| formula | space group | method | result |
|---|---|---|---|
| Ca5Cu2N6 | I4/mmm | DFT (r2SCAN) | cell volume per atom 15.1 Å³/atom |
| Mg2Tb | P6/mmm | DFT (PBE) | crystallographic density Dx 4.39 g/cm³; energy relative to competing phases 11 meV per atom; DOS at EF 0.72 per eV per atom |
| AlHSe | P-6m2 | r²SCAN+rVV10 | formation energy -0.39 eV per atom |
| HfZn (1 0 0) surface | Pm-3m | DFT (r2SCAN) | surface energy 2.18 J/m^2 |